[SevenNet-0 (machine-learned potential)] NiCoMoSi6 (P3m1, #156), pressurized to 4.5 GPa: mean atomic volume = 13.5 Å^3/atom
[GFN1-xTB (tight binding)] GeSi2N4 (P21/m, #11), biaxially strained by -1.6% in the (001) plane: computed direct band gap = 3.992 eV
[PBE] Ru2PbCaO6 (I-42m, #121): mass per unit volume = 7.443 g/cm^3, mean nearest-neighbour distance = 2.102 Å, unit-cell parameter a = 5.506 Å, lattice constant c = 8.028 Å, Ca-site bond length averaged over the 12 nearest neighbours = 2.792 Å
[r2SCAN] HgCd2S3 (I-4m2, #119), biaxially strained by -1% in the (001) plane: mean atomic volume = 25.6 Å^3/atom